- CuAl2Se3I (Cm): DFT-PBEsol computed widest gap near the Fermi level 1.107 eV, computed gap between filled and empty levels 1.107 eV
- KNa₂SbCl₆ (R3), neutral v_Cl defect (4-fold site), simulation box of 30 atoms: DFT-r2SCAN net spin moment of the cell 1 μB, largest spin moment on one atom 0.358 μB
- AgAl₆(001) surface (I4/mmm), film 13.7 angstroms in thickness: DFT-r2SCAN work function 4.43 eV
- Ti₆N₂O(101̄0) surface (P3̄1m), film 17.8 angstroms in thickness: DFT-r2SCAN work function 3.12 eV
- Cd₈La₂LiZn (Pmm2): vdW-DF2 (remark: doubtful: it includes the strain energy of another functional's geometry) energy of mixing from Cd4LaZn and Cd4LaLi in the Pmma structure 0.636 meV/atom
- GaAlNAs (Cm), neutral Al-on-Ga antisite (next to 3 N), 36-atom cell, from the pure elements: vdW-DF2 (remark: doubtful: it includes the strain energy of another functional's geometry) formation energy -1.90 eV
- Ba₄Sr₄Ca₅ (I4/m): DFT-HSE06 computed band gap 0.00 eV
- Zr5FeSb3 (P63/mcm), Pb substituting for Sb, 1 in 12: DFT-r2SCAN (remark: doubtful) substitution energy 1.01 eV
- Ni3Al2 (Fdd2), Pt substituting for Ni (site 1 of 2), 1 in 18: DFT (LDA) (remark: doubtful: it includes the strain energy of another functional's geometry) substitution energy -0.48 eV
- UMoC₂ (Pnma): DFT-PBEsol formation energy -0.35 eV/atom
- radium oxide(112̄0) surface (P6₃/mmc), film 15.5 angstroms in thickness: DFT-HSE06 surface energy 0.50 J/m2
- Nb₁₂Ta₃Mo (Amm2): SG4 volume 17.4 Å³/atom